Calculated properties

formula  system  method  remark  result
amorphous InGaZnO4 slab bearing 6.9 OH per square nanometer of surface  band of the In-O stretch of OH bonded to Hf and In (one mode per cell) at the reacting site after the step O-HfCl3* + H2O → O-HfCl2(OH)* + HCl (earlier: HfCl4 binds at O-H and loses Cl as HCl), 1.2 nm² surface cell  DFT-PBEsol  such values missed their lab check in r2SCAN+rVV10; one small patch, and a learned potential made the glass; other bonds also changed, which the equation doesn't show; the product may have lower forms  harmonic vibrational wavenumber ν̃ 490 cm⁻¹
the reaction Al(hfac)(CH3)2* → Al(CH3)2* + hfac* on Cu(111)  hfac: hexafluoroacetylacetonate  r2SCAN+rVV10//rev-vdW-DF2  this method puts whole depositions too far uphill  ΔE_rxn (species adsorbed separately) 0.99 eV
interstitial hydrogen near the interface between amorphous La2O3 and the underlying amorphous SiO2  2.8 Å from interface 1 inside amorphous La2O3, coordinated by 1 La + 1 O in the +1 charge state and by 4 La in the -1 state, Fermi level at the a-La2O3 valence-band maximum, isolated H2 molecule as reference  DFT-r2SCAN  one site in one model; the H stays a proton, with its electrons on the stack's own atoms; not checked against measurements  defect formation energy in charge state 0 0.97 eV
saddle point for O migration into the Ru(10-11) surface  10.6 O/nm² (7/cell), weakest-bound adatom, surface ↔ subsurface (≤ 2.15 Å deep), most stable site of each, rest on the surface  rev-vdW-DF2  -  largest atomic displacement in the host lattice caused by all the cell's oxygen atoms together 1.57 Å; substrate distortion energy E_dist per cell from all oxygen atoms combined 3.52 eV